DFT results

formula; space group; functional; formation energy [eV per atom]
ZrIn3 intermetallic; I4/mmm; r²SCAN; -0.34